Task: estimate the DFT-r2SCAN result for an O atom (bonded to 3 In; 3.37 Å from the defect) at an O vacancy holding one H (charge +1; as H on metal; the missing O was bonded to 3 In; nearest metals In at 2.0 Å, In at 2.2 Å, In at 2.3 Å, Ga at 3.2 Å and Zn at 3.6 Å) in reduced-density amorphous InGaZnO4 (ρ = 4.75 g cm⁻³) (remark: such values missed their lab check; a learned potential made the glass).
Answer: ¹⁷O NMR quadrupolar coupling parameter C_Q 5.68 MHz and asymmetry parameter η of the electric field gradient tensor 0.75